- NbLaNaKO5 [P4/nmm], Ru-on-Nb substitution, site fraction 1/4: r²SCAN energy of substitution 7.28 eV
- Sn2TiZr2Se10 [C2/m], neutral antisite Ti on the Zr sublattice, supercell of 30 atoms: evGW@r²SCAN calculated largest spacing between adjacent energy levels near the Fermi level 0.905 eV, calculated energy gap between occupied and unoccupied states 0.905 eV